First-principles data

[r2SCAN-D4//ωB97X-D3(BJ)] gaseous Ru(tmm)Cl2(CO)2, tmm: trimethylenemethane (remark: a species has a lower, rearranged form): energy of the triplet relative to the singlet = 55.5 kJ/mol
[PBE0-D3(BJ)//ωB97X-D3(BJ)] gaseous Ta(SiH3)(CO)4: energy of the triplet relative to the singlet = 50.4 kJ/mol